SevenNet-l3i5 (machine-learned potential) run on Rh8Cu (No. 139), +3% shear strain between [001] and [100] finished: energy relative to the unstrained cell = 5.580 meV/atom, shear stress = 4.249 GPa
PET-OMat-S (machine-learned potential) run on LaFe2Zn2C (No. 123), on the lattice of LaRu2Zn2C finished: shear modulus (Hill average) = 46.62 GPa, Young's modulus (Hill average) = 113.2 GPa, elastic constant C11 = 113.1 GPa, elastic constant C12 = 19.34 GPa, elastic constant C13 = 48.13 GPa, elastic constant C33 = 157.7 GPa
r2SCAN+SOC run on Na2Hg2CaBi2 (No. 166) finished: density of states within about 0.2 eV of the Fermi level = 0.331 states/eV per atom
evGW0@r2SCAN run on Cd5MgSTe5 (No. 25) finished: onset of strong absorption (10 per μm) = 3.154 eV, reflectance at 589 nm = 22.34 %, refractive index at 589 nm = 2.792, extinction coefficient at 589 nm = 0.045, refractive index at 193 nm = 1.857, extinction coefficient at 193 nm = 1.972
r2SCAN+rVV10 run on Pd3Al (No. 139) finished: computed band gap = 0.00 eV
HSE06 run on Sr2CrSbO6 (No. 12), spins up-up-down finished: computed band gap = 3.34 eV
optB88-vdW run on titanium (No. 191) finished: mean Fermi velocity = 2.194 10⁵ m/s
PBEsol run on Ti4C3 (No. 166) finished: density of states within about 0.2 eV of the Fermi level = 0.394 states/eV per atom, shear modulus (Hill average) = 111.0 GPa, Young's modulus (Hill average) = 277.4 GPa, elastic constant C11 = 432.6 GPa, elastic constant C12 = 91.26 GPa, elastic constant C13 = 71.99 GPa